DFT results

| Formula | Space group | System | Theory | Shear modulus [GPa] | Young's modulus [GPa] |
|---|---|---|---|---|---|
| trigonal Al2LaSi2 | #164 | - | r2SCAN | 43 | 109 |
| orthorhombic PbNiLu | #62 | - | r2SCAN | 35 | 93 |
| EuInGeH | P3m1 | - | r2SCAN | 34.4 | 83 |
| monoclinic TaBaO2F3 | #4 | - | r2SCAN+rVV10 | 26 | 68 |
| rhombohedral YB8 | #166 | - | r2SCAN | 71 | 192 |
| hexagonal Sn2BaP2 | #194 | treated as non-magnetic | r2SCAN | 31 | 76 |
| hexagonal Nb4CP3 | #194 | - | r2SCAN | 139 | 341 |
| tetragonal Zn2Zr3 | #136 | - | PBE | 29 | 80 |